CuO (copper monoxide) (P4<sub>2</sub>/mmc, #131), double counting: following, kelvin: 600 by PBEsol+DMFT at 600 K => relative DMFT spectral weight of the magnetic ions at the poorer gap edge (taken as 0 for no gap or a gap set by a wide band) 48 %
NiMo2O6 (P42/mnm), j: 0.2, double counting: following, kelvin: 600 by PBEsol+DMFT at 600 K with J = 0.2 eV => relative DMFT spectral weight of the magnetic ions at the poorer gap edge (taken as 0 for no gap or a gap set by a wide band) 0.0 %
Ir<sub>4</sub>Cu<sub>3</sub>O<sub>12</sub> (Im-3, #204), double counting: following, kelvin: 600 by PBEsol+DMFT at 600 K => relative DMFT spectral weight of the magnetic ions at the poorer gap edge (taken as 0 for no gap or a gap set by a wide band) 0.0 %
Mn<sub>3</sub>Lu<sub>2</sub>Si<sub>5</sub> (P4/mnc, #128), j: 0.9, double counting: fixed, kelvin: 600 by PBEsol+DMFT at 600 K with J = 0.9 eV and a fixed double counting => relative DMFT spectral weight of the magnetic ions at the poorer gap edge (taken as 0 for no gap or a gap set by a wide band) 0.0 %
TiLaSrO<sub>4</sub> (C2/m, #12), u: 4.2, double counting: following, kelvin: 600 by PBEsol+DMFT at 600 K with U = 4.2 eV => relative DMFT spectral weight of the magnetic ions at the poorer gap edge (taken as 0 for no gap or a gap set by a wide band) 0.0 %
RuNaO<sub>2</sub> (C2/m, #12), double counting: following, kelvin: 600 by PBEsol+DMFT at 600 K => relative DMFT spectral weight of the magnetic ions at the poorer gap edge (taken as 0 for no gap or a gap set by a wide band) 0.0 %
SnCdCo<sub>4</sub>Ti<sub>2</sub> (R-3m, #166), double counting: fixed, kelvin: 600 by PBEsol+DMFT at 600 K with a fixed double counting => relative DMFT spectral weight of the magnetic ions at the poorer gap edge (taken as 0 for no gap or a gap set by a wide band) 0.0 %
ZnCo<sub>8</sub>Fe<sub>14</sub>Zr<sub>6</sub> (Fm-3m, #225), double counting: fixed, kelvin: 600 by PBEsol+DMFT at 600 K with a fixed double counting => relative DMFT spectral weight of the magnetic ions at the poorer gap edge (taken as 0 for no gap or a gap set by a wide band) 0.0 %
Fe<sub>2</sub>O<sub>5</sub>P (C2/c, #15), double counting: following, kelvin: 600 by PBEsol+DMFT at 600 K => relative DMFT spectral weight of the magnetic ions at the poorer gap edge (taken as 0 for no gap or a gap set by a wide band) 52 %
ScCrO3 (R3c), double counting: following, kelvin: 600 by PBEsol+DMFT at 600 K => relative DMFT spectral weight of the magnetic ions at the poorer gap edge (taken as 0 for no gap or a gap set by a wide band) 75 %, site-averaged persistent magnetic moment μ_Cr in DMFT 2.9 μB
α-CrSr<sub>2</sub>O<sub>4</sub> (I4/mmm, #139), u: 8.5, double counting: following, kelvin: 600 by PBEsol+DMFT at 600 K with U = 8.5 eV => relative DMFT spectral weight of the magnetic ions at the poorer gap edge (taken as 0 for no gap or a gap set by a wide band) 0.0 %
PdKF<sub>3</sub> (Pnma, #62), double counting: following, kelvin: 600 by PBEsol+DMFT at 600 K => relative DMFT spectral weight of the magnetic ions at the poorer gap edge (taken as 0 for no gap or a gap set by a wide band) 74 %
Fe<sub>2</sub>B<sub>7</sub> (C2/m, #12), double counting: fixed, kelvin: 600 by PBEsol+DMFT at 600 K with a fixed double counting => relative DMFT spectral weight of the magnetic ions at the poorer gap edge (taken as 0 for no gap or a gap set by a wide band) 0.0 %
MnB2O4 (Pbcn), double counting: following, kelvin: 600 by PBEsol+DMFT at 600 K => relative DMFT spectral weight of the magnetic ions at the poorer gap edge (taken as 0 for no gap or a gap set by a wide band) 14 %, site-averaged persistent magnetic moment μ_Mn in DMFT 4.9 μB
MnVSrB<sub>6</sub> (Imm2, #44), double counting: fixed, kelvin: 600 by PBEsol+DMFT at 600 K with a fixed double counting => relative DMFT spectral weight of the magnetic ions at the poorer gap edge (taken as 0 for no gap or a gap set by a wide band) 0.0 %
Ga<sub>2</sub>Os<sub>3</sub>Fe<sub>3</sub> (P-4m2, #115), double counting: fixed, kelvin: 600 by PBEsol+DMFT at 600 K with a fixed double counting => relative DMFT spectral weight of the magnetic ions at the poorer gap edge (taken as 0 for no gap or a gap set by a wide band) 0.0 %, site-averaged persistent magnetic moment μ_Fe in DMFT 2.1 μB
RhMnP (P-62m, #189) by PBEsol+DMFT at 600 K with a fixed double counting => relative DMFT spectral weight of the magnetic ions at the poorer gap edge (taken as 0 for no gap or a gap set by a wide band) 0.0 %, site-averaged persistent magnetic moment μ_Mn in DMFT 3.3 μB
CrSBr (chromium thiobromide) (Pmmn, #59) by PBEsol+DMFT at 600 K => relative DMFT spectral weight of the magnetic ions at the poorer gap edge (taken as 0 for no gap or a gap set by a wide band) 64 %, site-averaged persistent magnetic moment μ_Cr in DMFT 3.1 μB
VRuO<sub>4</sub> (Cmmm, #65), double counting: following, kelvin: 600 by PBEsol+DMFT at 600 K => relative DMFT spectral weight of the magnetic ions at the poorer gap edge (taken as 0 for no gap or a gap set by a wide band) 0.0 %
Ru<sub>2</sub>ZnO<sub>4</sub> (Fd-3m, #227), u: 5.0, double counting: following, kelvin: 600 by PBEsol+DMFT at 600 K with U = 5 eV => relative DMFT spectral weight of the magnetic ions at the poorer gap edge (taken as 0 for no gap or a gap set by a wide band) 0.0 %
MnSr<sub>2</sub>Ge<sub>2</sub>O<sub>6</sub>N (P-42<sub>1</sub>m, #113), double counting: following, kelvin: 600 by PBEsol+DMFT at 600 K => relative DMFT spectral weight of the magnetic ions at the poorer gap edge (taken as 0 for no gap or a gap set by a wide band) 62 %
NiAcO<sub>3</sub> (Pm-3m, #221), double counting: following, kelvin: 600 by PBEsol+DMFT at 600 K => relative DMFT spectral weight of the magnetic ions at the poorer gap edge (taken as 0 for no gap or a gap set by a wide band) 0.0 %
MgCr2O4 (Fd-3m), double counting: following, kelvin: 600 by PBEsol+DMFT at 600 K => relative DMFT spectral weight of the magnetic ions at the poorer gap edge (taken as 0 for no gap or a gap set by a wide band) 82 %
Ca3Ni7Cu2 (R-3m), double counting: fixed, kelvin: 600 by PBEsol+DMFT at 600 K with a fixed double counting => relative DMFT spectral weight of the magnetic ions at the poorer gap edge (taken as 0 for no gap or a gap set by a wide band) 0.0 %